DFT results

Li4InAsO6 (space group C2), As on In's site, in the growth that favours it most | r2SCAN with HSE06 band edges (remark: further charges may be stable) | E_form at the VBM (q = +1): 0.01 eV
hexagonal Y2O2S, gadolinium at the yttrium position, in the growth that favours it most | r2SCAN with HSE06 band edges | E_form at the VBM (q = 0): 0.01 eV | E_form at the VBM (q = -1): 4.12 eV